DFT results

Calculations on vacancy-mediated Co diffusion in AlOs [Pm-3m, no. 221] (on Os's site, paired with a vacancy of Os, rich limits set by the pure elements or spontaneous vacancies, ignoring other compounds) with RPBE on r²SCAN geometries (remark: the same calculation in r2SCAN missed its lab check; an upper bound; diffusion in real samples may be far faster) yield an activation energy of diffusion with equilibrium vacancies (Os-rich) of 3.93 eV and an activation energy of diffusion with equilibrium vacancies (Al-rich) of 3.21 eV.

With rev-vdW-DF2 with HSE06 band edges, we obtain for interstitial H in BiSbTe3 [P2/m] (an ordered alloy, with the pure elements as reservoirs) (remark: an unsure finite-size correction; a lower state may be missing; not checked against measurements) a formation energy with Fermi level in mid gap of 0.90 eV and a most stable charge with Fermi level in mid gap of 1 e.

Calculations on Ca on Si's site in 4H-SiC [P63mc] (4H polytype, charge 0, spin 1, on the quasi-cubic site of Si, about Cs symmetry, nucleus: C with 3 Si at 1.81 to 1.82 Å and 1 Ca at 2.23 Å, 3.72 Å from the atom with the most spin) with PBEsol on HSE06 geometries yield an isotropic ¹³C hyperfine coupling a of 7.35 MHz, an axial ¹³C hyperfine coupling b (A∥ = a + 2b) of 11.1 MHz and a net spin on the atom (in its Voronoi cell) of 0.232 electrons.

With r2SCAN meta-GGA, we obtain for an In atom (with a share of the trapped electrons; neighbours O at 2.11, 2.17 and 2.19 Å; nearest metal In at 2.80 Å; 3.25 Å from the defect) at interstitial H (charge -1; as a hydroxyl; nearest metals In at 2.6 Å, In at 2.6 Å, In at 3.0 Å, In at 3.0 Å and Ga at 3.2 Å) in amorphous ternary oxide containing indium and gallium in a mole ratio of 3 to 1 (remark: a learned potential made the glass; it may ionize in a larger cell; metals trap two of the electrons, and in HSE06 such forms are almost never as stable as charge +1; includes a lasting rearrangement of the glass) a gain of s electrons in the atom's sphere (relative to the same atom without the defect) of 0.27.

Calculations on the etch step (*O)3SiF + HF(g) → (*O)2SiF2 + *OH (HF breaking the Si-O back bond) on low quartz SiO2(10-10) with 7.6 vicinal silanols per square nanometre (1.31 nm² cell) with r²SCAN+rVV10 (remark: charges from the smooth valence density) yield a Bader charge of the reacting O atom at the transition state of -1.55 e, a Bader charge of the reacting Si atom at the transition state of 3.26 e, a Bader charge of the reacting F atom at the transition state of -0.80 e and a Bader charge of the reacting H atom at the transition state of 0.69 e.

With LAK on r²SCAN geometries, we obtain for an H atom (neighbours Ga at 1.54 Å (which has 3 O); nearest O at 2.34 and 2.72 Å) at an O vacancy with one H 3.0 Å away (charge -1; as H on metal; the missing O was bonded to 3 Ga; the metals nearest to the vacant site are Ga at 1.5 Å, Ga at 1.8 Å, Ga at 2.3 Å, Ga at 3.2 Å and Ga at 3.5 Å) in amorphous-phase Ga2O3 (remark: such values missed their lab check, which had only other elements; a learned potential made the glass; metals trap two of the electrons) a quadrupole coupling C_Q of ²H of 0.081 MHz and a field-gradient asymmetry η of 0.05.

Calculations on the surface reaction SiH2I2_ad → SiH2I_ad + I_ad on Si-terminated NbSi2(10-12) in the presence of 9.1 coadsorbed Cl per nm² (1.53 nm² cell) with harmonic transition-state theory on r²SCAN+rVV10//rev-vdW-DF2 (remark: the same calculation in rev-vdW-DF2 missed its lab check on clean surfaces' barriers; the layer has a lower arrangement that the search missed; the surface itself rearranges; counts from the reactant's rearranged layer; the top may be too high, as its layer is in a higher form than the reactant's; the search may have missed a lower arrangement of the layer; may include a further rebuilding of the surface) yield a log10 of the reaction probability per collision from the gas (300 °C, if the layer doesn't block it) of -29.9.

With rev-vdW-DF2, we obtain for CH3CHOH(ads) → CH3CHO(ads) + H(ads) on the Pt(111) surface a O-H distance in the transition state (breaking bond) of 1.24 Å, a magnitude of the transition state's imaginary frequency (rigid slab) of 634 cm-1, a net Bader charge on the adsorbate in the transition state of 0.48 e and a zero-point correction to the forward barrier of -0.20 eV.